DFT results

At the DFT-r2SCAN level, S-substituted Cu site at the metastable Al-terminal θ-CuAl2(001)–N-terminal WC-type TaN(0001) coincidence-lattice interface (substituting on the most compressed Cu site, one solute atom per 1.08 nm², matched at 3:15 surface cells, rotated by 15°, TaN strained by 0.1% and -3.7%) (remark: not checked against measurements; an idealized interface, with no sites tried inside the TaN; the clean interface may be only metastable; a lower structure may exist; the solute relaxes over 1 Å off that site) shows a segregation energy from its most stable form, off the lattice sites beside an empty Cu site, in bulk CuAl2 (negative if bound) of -1.04 eV.
At the DFT-r2SCAN level, Cl substituted at Cu sites of the θ-CuAl2(001)/TiN(001) coincidence interface, Al-terminated on the θ-CuAl2 side (one solute atom per 0.72 nm², matched at 1:4 surface cells, rotated by 0°, TiN strained by 0.3% and 0.3%) (remark: not checked against measurements; an idealized interface, with no sites tried inside the TiN; the solute relaxes over 1 Å off that site) shows a segregation energy from its most stable form, off the lattice sites beside an empty Cu site, in bulk CuAl2 (negative if bound) (most stable site) of -1.04 eV.